At the PW91 level, orthorhombic SnSi2Ge3 in Cmc2_1, #36 (remark: doubtful: it includes the strain energy of another functional's geometry) shows an energy of mixing from SiGe and SnGe in the P63mc structure of 10.52 meV/atom.